Calculations on an In atom (bonded to 5 O; 2.58 Å from the defect) at interstitial H (charge +1; as a hydroxyl; nearest metals In at 2.6 Å, In at 2.6 Å, Zn at 2.8 Å, In at 2.8 Å and Zn at 3.0 Å) in reduced-density amorphous InGaZnO$_{4}$ (ρ = 4.75 g cm⁻³) with DFT-r2SCAN (remark: such values missed their lab check, which had only other elements; a learned potential made the glass) yield a quadrupole coupling C_Q of ¹¹⁵In of -177 MHz and a field-gradient asymmetry η of 0.85.